First-principles data

BEEF-vdW gives a selenium-for-tellurium substitution (site 1 of 3) in trigonal Hf2TiTe6 in P-3m1, trigonal (1/24 substitution) a substitution energy E_sub of -0.8 eV. HSE06 hybrid DFT gives the neutral hydrogen interstitial in tetragonal Sc2HfRu3 in P4/mmm, tetragonal (24-site supercell) a density of states within about 0.4 eV of the Fermi energy of 0.391 states/eV per atom. DFT (PBEsol) gives the (100) surface of orthorhombic CoCrAs2 in Pmn2_1, orthorhombic (5.2 Å thick layer) a total magnetic moment per atom of 0.7 Bohr magnetons per atom. PET-MAD-S 1.6 (machine-learned potential) gives YZn2Ge2 in Cmcm a cell volume per atom of 18 Å^3/atom. DFT (PBEsol) gives rhombohedral Ti4Mo3 in R-3m, rhombohedral a ΔE_f of -0.1 eV per atom. r2SCAN meta-GGA gives orthorhombic Hf3AlC in Cmcm, orthorhombic a crystal density of 11.04 g/cm^3, an average nearest-neighbor distance ⟨d_NN⟩ of 2.395 Å, a cell parameter a of 3.348 Å, a lattice parameter b of 11.47 Å, a c-axis lattice parameter of 9.003 Å and an average bond length from Hf to its 2 closest atoms of 2.276 Å. HSE12 gives the (100) surface of tetragonal MnCoGa in I4mm, tetragonal (5.9 Å thick layer) a density of states within about 0.2 eV of the Fermi energy of 0.215 states/eV per atom, an electron spin polarization in an energy window around E_F of 31.63 % and a maximum spin magnetic moment on a single atom of 4.237 μB. DFT (PBEsol) gives a copper-for-nickel substitution in Heusler LiNi2Ge in Fm-3m, cubic (1/16 substitution) a substitution energy E_sub of 0.4 eV. r2SCAN meta-GGA predicts that a neutral vacancy on the cobalt sublattice in rhombohedral BaCoF6 in R-3m, rhombohedral (32-site supercell) (remark: doubtful: the run may have ended in a false, metastable or unconverged electronic or spin state) has a net spin magnetisation per cell of 7 μB and a maximum spin magnetic moment on a single atom of 1.171 μB. r2SCAN meta-GGA predicts that a neutral B interstitial in Ba2SrPt7B2 in C2/m (36-atom cell) has a density of states within about 0.4 eV of the Fermi energy of 0.272 states/eV per atom. DFT-LDA predicts that the (010) surface of CaLaCuTe3 in P21/m (8.6 Å film) has an electron affinity (EA) of 3.6 eV. DFT-LDA gives the (100) surface of Y2ZrP3 in I4/mmm (5.8 Å film) a density of states within about 0.2 eV of the Fermi energy of 0.505 states/eV per atom. HSE06 hybrid DFT gives a neutral vacancy on the gallium sublattice (next to 4 N) in tetragonal Ga3N2P in I-4m2, tetragonal (30-site supercell) a calculated largest spacing between adjacent energy levels near the Fermi level of 0.924 eV and a calculated E_LUMO − E_HOMO of 0.000 eV. r2SCAN+rVV10 predicts that a magnesium-for-aluminum substitution in Ti5Al2C3 MAX phase (1/8 substitution) has a density of states within about 0.4 eV of the Fermi energy of 0.356 states/eV per atom. r2SCAN+SOC predicts that the (11-20) surface of trigonal SrMgAu2Ge2 in P-3m1, trigonal (8.9 Å thick layer) has a surface formation energy of 0.9 J/m2. DFT (PBEsol) predicts that rhombohedral Zn6InGa8 in R-3, rhombohedral (remark: doubtful) has a density of states within about 0.4 eV of the Fermi energy of 0.361 states/eV per atom. DFT (PBEsol) predicts that a neutral V interstitial in VPd4Ni3Ge4 in Amm2 (36-atom cell) has a displacement d_max of the most displaced host atom of 0.526 Å. r2SCAN meta-GGA gives the (110) surface of tetragonal Ru3PtGeSi3 in P4mm, tetragonal (4.2 Å thick layer) a calculated VBM–CBM gap of 0.0 eV. MACE-MPA-0 (machine-learned potential) predicts that the (110) surface of cubic RuPdP in F-43m, cubic (5.9 Å thick layer) has a surface formation energy of 1.4 J/m2. HSE06 hybrid DFT predicts that the (100) surface of orthorhombic Zr3GaO in Cmcm, orthorhombic (6.9 Å thick layer) has an electron work function of 3.0 eV. r2SCAN meta-GGA gives a neutral vacancy on the germanium sublattice (site 1 of 2) in monoclinic MgZnGe3O8 in Cm, monoclinic (26-site supercell) an avg. 1NN radial relaxation around the defect (+ outward, − inward) of 0.163 Å and a displacement d_max of the most displaced host atom of 0.318 Å. r2SCAN meta-GGA gives a tantalum-for-tin substitution in hexagonal Ti3Sn (1/6 substitution) a density of states within about 0.4 eV of the Fermi energy of 1.089 states/eV per atom. SG4 gives a neutral vacancy on the tantalum sublattice (site 3 of 4) in cubic Ta15Ru in Pm-3m, cubic (32-atom supercell, Ru-rich conditions) (remark: doubtful: it includes the strain energy of another functional's geometry) a defect formation enthalpy ΔH_f of 3.5 eV. r2SCAN meta-GGA predicts that orthorhombic Cu3Ag3Sn2 in Pmm2, orthorhombic has a density of states within about 0.4 eV of the Fermi energy of 0.250 states/eV per atom. DFT (PBEsol) predicts that an antimony-for-sulfur substitution in chalcopyrite copper gallium sulfide (1/16 substitution) has a calculated largest spacing between adjacent energy levels near the Fermi level of 0.381 eV and a calculated E_LUMO − E_HOMO of 0.000 eV. In experiments on undoped CuGaS2 (chalcopyrite, I-42d), the band gap is 2.4 eV (direct). HSE06 hybrid DFT predicts that a neutral Si vacancy (8-fold site) in Ru4Ge3Si3 in C2 (40-atom cell) has a calculated largest spacing between adjacent energy levels near the Fermi level of 0.427 eV. CAM-B3LYP predicts that a neutral O vacancy in CdFe2O4 in I41/amd (28-atom cell) has a net spin magnetisation per cell of 0.000 μB and a maximum spin magnetic moment on a single atom of 4.188 μB. MGGAC gives a neutral silver-on-gallium antisite (site 1 of 2) in tetragonal NaAgGa2S4 in I-4, tetragonal (32-site supercell) a calculated largest spacing between adjacent energy levels near the Fermi level of 2.398 eV and a calculated E_LUMO − E_HOMO of 0.000 eV. DFT (PBEsol) predicts that rhombohedral ZnHfN2 in R-3m, rhombohedral has an orientationally averaged effective hole mass (harmonic average) of 0.486 mₑ, a second-order elastic constant C11 of 296.0 GPa, a second-order elastic constant C12 of 80.58 GPa, a second-order elastic constant C13 of 98.69 GPa and a second-order elastic constant C33 of 495.5 GPa. r2SCAN meta-GGA gives an antimony-for-platinum substitution in L12 PtNi3 (1/8 substitution) a density of states within about 0.4 eV of the Fermi energy of 1.038 states/eV per atom, an electron spin polarization in an energy window around E_F of -68.81 %, a net spin magnetisation per cell of 20.75 μB and a maximum spin magnetic moment on a single atom of 0.873 μB. SevenNet-l3i5 (machine-learned potential) predicts that monoclinic Fe2Co3Sb4 in Cm, monoclinic has an isotropic shear modulus μ (Hill approximation) of 29.13 GPa, a Young's modulus (Voigt–Reuss–Hill average) of 78.16 GPa, an ω_max(Γ) of the simulation cell of 236.2 1/cm, a Poisson's ratio (Voigt–Reuss–Hill average) of 0.342, a polycrystalline longitudinal sound velocity of 3.776 km s⁻¹ and a v_t (polycrystal) of 1.852 km s⁻¹. PET-OMAD-S (machine-learned potential) gives hexagonal ZrNbN2 in P6_3mc, hexagonal a K_0 of 273 GPa.